Ti2TaBi (space group P4/mmm) by r2SCAN → Im ε_inter at ħω = 0.5 eV 15, Im ε_inter at ħω = 0.75 eV 32, Im ε_inter at ħω = 1 eV 41, Im ε_inter at ħω = 1.25 eV 37, Im ε_inter at ħω = 1.5 eV 27, Im ε_inter at ħω = 2 eV 22
Zr2Ga (space group I4/mcm) by r2SCAN → Im ε_inter at ħω = 0.5 eV 61, Im ε_inter at ħω = 0.75 eV 44, Im ε_inter at ħω = 1 eV 27, Im ε_inter at ħω = 1.25 eV 21, Im ε_inter at ħω = 1.5 eV 16, Im ε_inter at ħω = 2 eV 16
Sc6InBi (space group P4/mmm) by r2SCAN → Im ε_inter at ħω = 3 eV 11, Im ε_inter at ħω = 5 eV 7.5
Y2RuSi2 (space group P4/mbm) by r2SCAN → Im ε_inter at ħω = 0.5 eV 34, Im ε_inter at ħω = 0.75 eV 25, Im ε_inter at ħω = 1 eV 24, Im ε_inter at ħω = 1.25 eV 19, Im ε_inter at ħω = 1.5 eV 14, Im ε_inter at ħω = 2 eV 14
Y2AuSi3 (space group Fmmm) by r2SCAN → Im ε_inter at ħω = 0.5 eV 40, Im ε_inter at ħω = 0.75 eV 24, Im ε_inter at ħω = 1 eV 19, Im ε_inter at ħω = 1.25 eV 20, Im ε_inter at ħω = 1.5 eV 17, Im ε_inter at ħω = 2 eV 23
YMgCu10 (space group Pmmm) by r2SCAN → Im ε_inter at ħω = 3 eV 9.0, Im ε_inter at ħω = 5 eV 4.3
Mg6Pd2Au (space group P-3m1) by r2SCAN → Im ε_inter at ħω = 0.5 eV 43, Im ε_inter at ħω = 0.75 eV 45, Im ε_inter at ħω = 1 eV 28, Im ε_inter at ħω = 1.25 eV 20, Im ε_inter at ħω = 1.5 eV 17, Im ε_inter at ħω = 2 eV 11
ZnAlF6 (space group R-3) by r2SCAN → Im ε_inter at ħω = 3 eV 0.35, Im ε_inter at ħω = 5 eV 0.02
Co2FeSi (space group P4/mmm) by r2SCAN → Im ε_inter at ħω = 3 eV 16, Im ε_inter at ħω = 5 eV 7.9
Sc5Co4In (space group P4/mmm) by r2SCAN → Im ε_inter at ħω = 0.5 eV 30, Im ε_inter at ħω = 0.75 eV 31, Im ε_inter at ħω = 1 eV 20, Im ε_inter at ħω = 1.25 eV 16, Im ε_inter at ħω = 1.5 eV 17, Im ε_inter at ħω = 2 eV 15
Ca2ScRh5Si2 (space group P4/mbm) by r2SCAN → Im ε_inter at ħω = 3 eV 8.3, Im ε_inter at ħω = 5 eV 9.3
CoNiCuGa (space group F-43m) by r2SCAN → Im ε_inter at ħω = 0.5 eV 62, Im ε_inter at ħω = 0.75 eV 49, Im ε_inter at ħω = 1 eV 49, Im ε_inter at ħω = 1.25 eV 33, Im ε_inter at ħω = 1.5 eV 23, Im ε_inter at ħω = 2 eV 14
Mg7Pd2In2 (space group Immm) by r2SCAN → Im ε_inter at ħω = 3 eV 8.1, Im ε_inter at ħω = 5 eV 2.8
LaPdGe (space group I41md) by r2SCAN → Im ε_inter at ħω = 3 eV 11, Im ε_inter at ħω = 5 eV 8.7
Y2Pd4In3 (space group Cmce) by r2SCAN → Im ε_inter at ħω = 3 eV 8.6, Im ε_inter at ħω = 5 eV 6.5
Sr3Zn4Al4 (space group I-43m) by r2SCAN → Im ε_inter at ħω = 0.5 eV 40, Im ε_inter at ħω = 0.75 eV 46, Im ε_inter at ħω = 1 eV 48, Im ε_inter at ħω = 1.25 eV 26, Im ε_inter at ħω = 1.5 eV 23, Im ε_inter at ħω = 2 eV 22
CaMg3Ge2 (space group C2/m) by r2SCAN → Im ε_inter at ħω = 3 eV 19, Im ε_inter at ħω = 5 eV 5.3
Sc2RhSi (space group Amm2) by r2SCAN → Im ε_inter at ħω = 0.5 eV 63, Im ε_inter at ħω = 0.75 eV 39, Im ε_inter at ħω = 1 eV 41, Im ε_inter at ħω = 1.25 eV 34, Im ε_inter at ħω = 1.5 eV 24, Im ε_inter at ħω = 2 eV 16
Pt2AuGe4 (space group R-3m) by r2SCAN → Im ε_inter at ħω = 0.5 eV 49, Im ε_inter at ħω = 0.75 eV 60, Im ε_inter at ħω = 1 eV 39, Im ε_inter at ħω = 1.25 eV 37, Im ε_inter at ħω = 1.5 eV 35, Im ε_inter at ħω = 2 eV 18
Hf3Ag5 (space group P4/mmm) by r2SCAN → Im ε_inter at ħω = 3 eV 8.5, Im ε_inter at ħω = 5 eV 5.1
Ca2NiPtP2 (space group Pmc21) by r2SCAN → Im ε_inter at ħω = 0.5 eV 1.7, Im ε_inter at ħω = 0.75 eV 1.3, Im ε_inter at ħω = 1 eV 11, Im ε_inter at ħω = 1.25 eV 20, Im ε_inter at ħω = 1.5 eV 20, Im ε_inter at ħω = 2 eV 18
Zr3TiSb2P2 (space group P3m1) by r2SCAN → Im ε_inter at ħω = 3 eV 19, Im ε_inter at ħω = 5 eV 9.0
Hf3Rh5 (space group Cmmm) by r2SCAN → Im ε_inter at ħω = 3 eV 19, Im ε_inter at ħω = 5 eV 15
Ca2Zn6Sn3 (space group P-62m) by r2SCAN → Im ε_inter at ħω = 3 eV 22, Im ε_inter at ħω = 5 eV 5.6